First-principles data

Crystal, Space group, System, Theory, Result
Sn₂MnSbO₈, "Cmmm, no. 65", "aluminum-on-tin substitution (Al_Sn), 1 out of 4", DFT-r2SCAN, a-axis lattice constant 6.449 Å; cell length b 6.613 Å; unit cell dimension c 6.187 Å; mean dopant-site bond length (CN = 6) 1.954 Å; per-atom volume change ΔV/V_0 -4.193 %
Ti-Ta-Al compound Ti₃TaAl₈, "Amm2, no. 38", "silver-on-titanium substitution (Ag_Ti) (site 1 of 3), 1 out of 9", DFT-r2SCAN, a-axis lattice constant 8.021 Å; cell length b 3.917 Å; unit cell dimension c 12.08 Å; mean dopant-site bond length (CN = 12) 2.833 Å; per-atom volume change ΔV/V_0 0.476 %
Ca-Pt-Zn compound Ca₃PtZn₈, "R3̄m, no. 166", "silver-on-zinc substitution (Ag_Zn) (6-fold site), 1 out of 32", DFT-r2SCAN, a-axis lattice constant 5.384 Å; unit cell dimension c 25.93 Å; mean dopant-site bond length (CN = 6) 2.671 Å; per-atom volume change ΔV/V_0 0.503 %
CuAuF5, C2/c, -, r2SCAN+D3(BJ), a-axis lattice constant 6.821 Å; cell length b 8.013 Å; unit cell dimension c 6.835 Å